First-principles data

At the HSE06-D3//r²SCAN+rVV10 level, SiCl4 adsorbed on GaN(0001), with H on three in four of the top Ga atoms (coverage 0.95 per nm², reacted: split into SiH2Cl2 (with H2 from the surface, on Ga) and 2 × Cl (on Ga), 2 Si-Cl bonds opened) (remark: not checked against measurements; the slab has an unscreened polarization field; other products may be lower) shows an E_ads for reactive adsorption from the gas phase (negative if exothermic) of -1.81 eV.
At the hybrid DFT (HSE06) level, the point defect Co_Ge in diamond-cubic Ge (lowest-energy configuration for each charge state) shows a hydrostatic strain-induced shift in formation energy for charge state q = 0 at ΔV/V = -1.5% of -17 meV, a hydrostatic strain-induced shift in formation energy for charge state q = 0 at ΔV/V = +1.5% of 13 meV, a strain-induced change in formation energy of the defect in charge state 0, most favourable orientation, (001) biaxial strain of -2% of -239 meV, an E_form(ε = -1%) − E_form(ε = 0), uniaxial σ ∥ [110], q = 0, lowest-energy orientation of -49 meV and an E_form(ε = +1%) − E_form(ε = 0), uniaxial σ ∥ [110], q = 0, lowest-energy orientation of -47 meV.
At the PBE0-D3(BJ)/SMD//B3LYP-D4 level, the HF2⁻-induced splitting of the Si–N bond of the water-solvated silicon nitride cluster SiF3-NH2 (3 additional explicit H₂O, etchant at 1 mol L⁻¹, associative reaction path) (remark: this method missed its lab check; another path, with a much lower barrier, may be taken instead; ωB97M-V's Si-N barriers are far below those from measured etch rates) shows an effective activation Gibbs energy at 25 °C (maximum rise above the lowest preceding minimum, reactants included) of 47.8 kJ mol⁻¹ and a log10 of the pseudo-first-order Eyring rate constant per bond in s⁻¹ at 25 °C and 1 mol/L etchant of 4.4.
According to BEEF-vdW on rescaled rev-vdW-DF2 geometries, W-substituted Mo(110) (one host atom replaced in the top layer) (remark: the same calculation in rev-vdW-DF2 missed its lab check on pure metals) has a formation energy of substitutional W on the Mo site (referenced to the elemental solids) of 0.20 eV and a segregation energy E_seg with respect to the same type of site at a depth of 4.4 Å (negative if this site is favoured) of 0.19 eV.
According to DFT (r2SCAN), an O vacancy with added NH near the a-Al2O3/a-InGaZn4O7 interface (d_int = 0.1 Å (in a-Al2O3, from interface #1)) (remark: one site in one model; the passivant doesn't stay bonded at the defect; includes a wider rearrangement of the stack; the same calculation in HSE06 missed its lab check) has an ε(+2/0) − E_VBM, a-InGaZn4O7 of 0.54 eV.
At the HISS level, near-interfacial V_O in an amorphous HfO2/InGa3Zn2O8 bilayer, both layers amorphous (2.6 Å into the amorphous InGa3Zn2O8 from interface 2, total charge 0, reaction: the O vacancy + H2 → 2 H on its cations) (remark: one path at one site in one model; the H2 is bound to the site; not checked against measurements) shows an energy barrier from the initial state to the transition state of 0.45 eV, a back-reaction barrier, E_b,rev of 1.35 eV and a reaction energy of -0.90 eV.
According to rev-vdW-DF2, I in place of one Ti atom in the top plane of the Si/Ti-terminated C54-TiSi2(131) surface (indexed with a < b < c, I off-site after relaxation) (remark: this method missed its lab check on pure metals; metastable, as the impurity lies lower away from the site) has an energy to replace one titanium atom with iodine, referred to gaseous HI less half a molecule of H2 and to solid titanium of 0.04 eV.
At the PBEsol + Boltzmann transport with a constant mean free path level, Hg (P6/mmm) (cell and coordinates from the r²SCAN meta-GGA) (remark: not checked against measurements; the lattice has imaginary phonons at 295 K in one or more functionals) shows an orbital MR (B ⊥ I, Bλ = 100 T nm, three-axis average) of 1.1 %, an orbital MR (B ⊥ I, Bλ = 1000 T nm, three-axis average) of 44 %, an orbital magnetoresistance with field parallel to current (average of three axes, B times mean free path = 100 T nm) of 0.26 % and an orbital magnetoresistance with field parallel to current (average of three axes, B times mean free path = 1000 T nm) of 6.0 %.
At the HSE06 ΔSCF on r²SCAN+rVV10 geometries level, a surface Sn atom (bonded to 5 O, and to Cl of the adsorbate; 1.3 Å below the adsorbate-free surface's top heavy atom; one of 2 alike) beside the adsorbed product of the step MoO2Cl2 → MoO2Cl* + Cl* on bare rutile SnO2(110) (coverage 0.78 per nm²) (remark: its lab check passed, but had no case like this; the product may have lower forms) shows a Sn 3d5/2 binding energy shift relative to the substrate peak of 0.19 eV.
At the r²SCAN-D4//PBE0-D3(BJ) level, the gas-phase reaction Cu(P(CH3)3)(acac) → Cu(P(CH3)3) + acac (acac: acetylacetonate) (remark: not checked against measurements) shows a reaction enthalpy Δ_rH at T = 298 K of 426.3 kJ mol⁻¹.
According to harmonic transition-state theory on r²SCAN+rVV10//rev-vdW-DF2, *AlFI2 → *AlI2 + *F on the Al/Ni-terminated NiAl(110) facet (remark: the same calculation in rev-vdW-DF2 missed its lab check on barriers) has a log10 of the reverse reaction rate per site in s⁻¹ at unit coverages and 300 °C of 11.8 and a log10 of the fraction of gas-phase collisions with the surface that lead to reaction at 300 °C of 0.0.
According to r²SCAN+rVV10, the reaction Si-O + H2 → Si-H + H-O of one molecule with one Si-O bond in organosilicate glass (SiCOH) with 25% of its bridges as Si-CH2-Si (Si32C16O48H32 model) (initial state with the molecule next to one representative site: d(Si–O) = 1.63 Å, ∠Si–O–Si = 128°, attacked Si neighbors 4 O, leaving O neighbors 2 Si) (remark: the glass is a bond-switching model) has a q_Bader(attacked Si) of 3.26 e, a Bader charge q(O) of the leaving atom of -1.64 e, a Bader charge on the attacking H atom of the molecule of -0.01 e and a transferred-H Bader charge of 0.02 e.
According to HSE06 ΔSCF, an N atom (bonded to 3 Si at 1.76 to 1.79 Å; 1.8 Å from the defect's centre; 0.9 Å into the 4H-SiC from the interface) at a Si dangling bond (backed by two C and one N) (charge 0; spin moment 1 μB; 0.7 Å into the 4H-SiC from the interface) in a stack of nitrided 4H-SiC(11-20)/SiO2 stack (remark: atoms' shifts narrowly missed their lab check; one small model of the interface; the mean of any spin-split line) has a ΔE_B(N 1s) relative to the same atom in the defect-free system of -0.03 eV.
According to DFT-PBEsol, N interstitial at the asymmetric 70° (10 -6 -4 1)/(8 -6 -2 -9) grain boundary in hcp Ru (MLFF-screened site, rank 118 out of 130 counting from the most stable, areal solute concentration 0.99 atoms/nm²) (remark: not checked against measurements) has a solute segregation energy with respect to the most stable solute site in bulk Ru (negative for attraction) of -0.03 eV.
According to DFT (r2SCAN), an O atom (bonded to 2 Ga and 2 Zn; 3.96 Å from the defect) at an O vacancy holding one H (charge -1; as H on metal; the missing O was bonded to 2 In, 1 Ga and 1 Zn; nearest metals In at 1.9 Å, Ga at 1.9 Å, Zn at 2.0 Å, In at 2.7 Å and Ga at 3.6 Å) in amorphous InGaZnO4 (cooled at 270 K/ps) (remark: not checked against measurements; a learned potential made the glass; it may ionize in a larger cell; metals trap two of the electrons, and in HSE06 such forms are almost never as stable as charge +1; without the cell's charged background, about 0.2 eV higher per unit of positive charge; with the core hole its sign may differ) has an O 1s binding energy shift without final-state effects, relative to the O average in the defect-free film of 0.42 eV and an O 1s binding energy shift without final-state effects, relative to the same atom in the absence of the defect of -0.09 eV.
At the transition-state theory on r²SCAN+rVV10 level, HfCl4 adsorbed on a full inhibitor layer of butylamine (bound by BuNH2 → C4H11N*; 1.7 per nm²) on amorphous Si3N4 with 4.3 NH2 and 4.3 NH per nm² (1.16 nm² cell) (remark: not checked against measurements; one patch of a glass that a learned potential made; the slab has a lower form; with estimated vibrations) shows an Arrhenius E_des for intact molecular desorption at 250 °C of 2.37 eV, a log10 of the frequency factor for molecular desorption in s⁻¹ at 250 °C of 18.8, a common logarithm of k_des in s⁻¹ for the molecularly adsorbed species leaving intact at 150 °C of -9.5, a common logarithm of k_des in s⁻¹ for the molecularly adsorbed species leaving intact at 250 °C of -4.1 and a common logarithm of k_des in s⁻¹ for the molecularly adsorbed species leaving intact at 350 °C of -0.4.